r2SCAN meta-GGA predicts that rhombohedral Ge2Si3C3Sn2 (No. 160) (+2.4% biaxial strain in the (0001) plane) has a N(E) within ~0.2 eV of E_F of 0.070 states/eV per atom.